formula  system  theory  remark  Et − Ev (+2/+1), a-InGaZnO4 [eV]
an O vacancy with added NH near the interface of amorphous Al2O3 on amorphous InGaZnO4  0.7 Å into the amorphous InGaZnO4 from interface 2  DFT (r2SCAN)  one site in one model; a metastable level in HSE06; the glass itself may hold the carrier; the passivant doesn't stay bonded at the defect; includes a wider rearrangement of the stack; the same calculation in HSE06 missed its lab check  0.91